Calculated properties

the reaction HCOOH* → HCOO* + H* on Ru(0001) precovered with 1.3 PhEt per nm², 1.59 nm² cell, PhEt: ethylbenzene by harmonic transition-state theory on rev-vdW-DF2 (remark: this method missed its lab check on clean surfaces' barriers; any barrier to entering the layer is left out) → log10 of the reaction probability per collision from the gas (300 °C, if the layer doesn't block it) 0.0
bond-breaking step CH3CH2OH* → CH3CHOH* + H* on bromine-precovered molybdenum (110), 5.3 Br nm⁻², cell cross-section 1.12 nm^2 by harmonic transition-state theory on rev-vdW-DF2 (remark: this method missed its lab check on clean surfaces' barriers; the barrier may be too high, as the path starts above the reactants' lowest state; the layer rearranges into a higher form than its reference, and a lower one may exist; any barrier to entering the layer is left out) → log10 of the reaction probability per collision from the gas (300 °C, if the layer doesn't block it) -5.1